First-principles data

At the rev-vdW-DF2 level, outdiffusion of atomic oxygen at the nickel/silicon-terminated NiSi(010) surface (lattice setting b < a < c, 1.7 × 10¹⁴ O atoms/cm², initial state the most stable site at depth ≤ 2.15 Å, final state the most stable surface site) (remark: not checked against measurements; a whole plane shifted sideways, so it may depend on the slab's size; a lower route may have been missed; rough, as the saddle is mainly a motion of other atoms) shows a zero-point energy (ZPE) contribution to the activation barrier of -0.02 eV and an attempt frequency ν0 (T = 300 °C) of 7.9e+12 s⁻¹.